Compound & Symmetry & Case & Theory & Remark & Result \\
\hline
HCOO(ads) on Ir(100) & - & periodic surface cell of 1.19 square nanometres & rev-vdW-DF2 & - & work function (5.0 per nm²) 3.92 eV; mean Bader charge per adsorbate (5.0 per nm²) -0.49 e; work function (6.7 per nm²) 3.52 eV; mean Bader charge per adsorbate (6.7 per nm²) -0.49 e; work function (7.6 per nm²) 5.08 eV; mean Bader charge per adsorbate (7.6 per nm²) -0.47 e \\
W$_2$N & I4$_1$/amd, tetragonal & unsupported 1.13-nm-thick nanosheet with (101) faces, made, 18-atomic-layer slab, W-terminated on both sides, each cut 0.94 Å above the next N/W layer & RPBE on rescaled r²SCAN geometries & this method missed its lab check on elements' work functions & work function 4.20 eV \\
PdSi & Pnma & free-standing 1.36 nm diameter [010] nanowire, 34 atoms per repeat, as Pd17Si17 & r2SCAN & this method missed its lab check on elements' work functions & work function 4.83 eV \\
Ni2Si & Pnma & free-standing 0.74 nm thick (100) film, 18 atomic layers, both faces Ni-terminated and cut 0.63 Å above the next Ni layer & r2SCAN & this method missed its lab check on elements' work functions & work function 4.72 eV \\
OsAl & Pm-3m, cubic & freestanding [100]-oriented nanowire, 0.59 nm in diameter,, 6-atom Al$_3$Os$_3$ repeat unit & r2SCAN & this method missed its lab check on elements' work functions; magnetic here, unlike the bulk, perhaps spuriously & work function 4.24 eV \\
ScAl & Pm-3m, cubic & freestanding [111]-oriented nanowire, 0.58 nm in diameter,, 8-atom Al$_4$Sc$_4$ repeat unit & RPBE on rescaled r²SCAN geometries & this method missed its lab check on elements' work functions; partly reconstructed from the ideal cut & work function 2.98 eV \\
atomic C adlayer on Rh(100) & - & periodic surface cell of 1.16 square nanometres & rev-vdW-DF2 & - & work function (0.9 per nm²) 5.42 eV; mean Bader charge per adsorbate (0.9 per nm²) -0.55 e; work function (3.4 per nm²) 5.57 eV; mean Bader charge per adsorbate (3.4 per nm²) -0.56 e; work function (5.2 per nm²) 5.68 eV; mean Bader charge per adsorbate (5.2 per nm²) -0.54 e \\
RhSi & Pnma & free-standing 0.84 nm diameter [001] nanowire, 26 atoms per repeat, as Rh13Si13 & RPBE on rescaled r²SCAN geometries & this method missed its lab check on elements' work functions; partly reconstructed from the ideal cut & work function 4.51 eV \\
VSi2 & P6222 & free-standing 0.82 nm diameter [0001] nanowire, 27 atoms per repeat, as V9Si18 & r2SCAN & this method missed its lab check on elements' work functions; magnetic here, unlike the bulk, perhaps spuriously & work function 4.38 eV \\
clean Pd(111) surface after uptake of 3.8 F atoms/nm² & - & in-plane supercell area: 0.79 nm2 & r²SCAN+rVV10 & its electronic state is in doubt; r2SCAN+rVV10's magnetism here may be an artefact; this method missed its lab check on level shifts & work function 6.19 eV; change in work function from the unmodified surface 0.93 eV \\
TaP & I4$_1$md, tetragonal & freestanding [110]-oriented nanowire, 1.57 nm in diameter,, 58-atom Ta$_{29}$P$_{29}$ repeat unit & PBEsol on rescaled r²SCAN geometries & this method missed its lab check on elements' work functions; partly reconstructed from the ideal cut & work function 4.26 eV \\
Pt & Fm-3m, cubic & unsupported 1.13-nm-thick nanosheet with (111) faces, made, thickness: 5 atomic layers, adsorbate: Cl (ordered, top side only), coverage: 7.5 atoms/nm² & r²SCAN on rescaled PBEsol geometries & this method missed its lab check on elements' work functions & work function (mean of the top and bottom faces) 5.91 eV \\
Ru$_2$Al$_3$ & I4/mmm, tetragonal & freestanding [100]-oriented nanowire, 0.92 nm in diameter,, 15-atom Al$_9$Ru$_6$ repeat unit & PBEsol on rescaled r²SCAN geometries & this method missed its lab check on elements' work functions & work function 4.27 eV \\
NiSi & Pnma, orthorhombic & unsupported 1.28-nm-thick nanosheet with (100) faces, made, slab of 20 atomic layers cleaved to leave Si 0.87 Å above the underlying Ni plane on each face, upper face carrying an ordered array of 5.4 N adatoms per nm² & RPBE on rescaled r²SCAN geometries & this method missed its lab check on elements' work functions; partly reconstructed from the ideal cut & work function (mean of the top and bottom faces) 4.92 eV \\
Al$_3$Hf & I4/mmm, tetragonal & unsupported 1.88-nm-thick nanosheet with (112) faces, made, D0₂₂ structure, 8 atomic layers & RPBE on rescaled r²SCAN geometries & this method missed its lab check on elements' work functions & work function 3.88 eV \\
Al$_3$Sc & Pm-3m, cubic & freestanding [110]-oriented nanowire, 2.03 nm in diameter,, 110-atom Al$_{82}$Sc$_{28}$ repeat unit & RPBE on rescaled r²SCAN geometries & this method missed its lab check on elements' work functions & work function 3.89 eV \\
clean W(110) surface after uptake of 7.1 Br atoms/nm² & - & in-plane supercell area: 0.85 nm2 & r²SCAN+rVV10 & this method missed its lab check on level shifts & work function 4.25 eV; change in work function from the unmodified surface -0.68 eV \\
MoP & P-6m2, hexagonal & freestanding [10-10]-oriented nanowire, 1.66 nm in diameter,, 84-atom Mo$_{42}$P$_{42}$ repeat unit & r2SCAN & this method missed its lab check on elements' work functions; magnetic here, unlike the bulk, perhaps spuriously & work function 4.37 eV \\
Ta2N & P-3m1 & free-standing 2.45 nm thick (0001) film, 15 atomic layers, both faces Ta-terminated and cut 1.26 Å above the next N layer & r2SCAN & this method missed its lab check on elements' work functions & work function 4.93 eV \\
an adlayer of NH2 on Si/Ti-terminated Ti5Si3(0001) & - & 1.44 nm² cell & rev-vdW-DF2 & - & work function (11.1 per nm²) 2.77 eV; mean Bader charge per adsorbate (11.1 per nm²) -0.70 e \\
clean Mo(211) surface after uptake of 2.1 N atoms/nm² & - & in-plane supercell area: 0.97 nm2 & RPBE//r²SCAN+rVV10 & its electronic state is in doubt; r2SCAN+rVV10 missed its lab check on level shifts; r2SCAN+rVV10's magnetism here may be an artefact & work function 4.02 eV; change in work function from the unmodified surface 0.08 eV \\
Al3Ir & P63/mmc & free-standing 1.93 nm thick (0001) film, 15 atomic layers, both faces Al-terminated and cut 1.32 Å above the next Al/Ir layer & r2SCAN & this method missed its lab check on elements' work functions; magnetic here, unlike the bulk, perhaps spuriously & work function 3.87 eV \\
initially bare ZrN(100), after adsorbing 9.5 F per nm² & - & 0.84 nm² cell & r²SCAN+rVV10 & a rebuilt layer, which a real surface needn't reach; its electronic state is in doubt & work function 5.36 eV; change in work function from the unmodified surface 3.07 eV \\
CoAl & Pm-3m, cubic & freestanding [111]-oriented nanowire, 1.47 nm in diameter,, 74-atom Al$_{37}$Co$_{37}$ repeat unit & PBEsol & this method missed its lab check on elements' work functions & work function 4.75 eV \\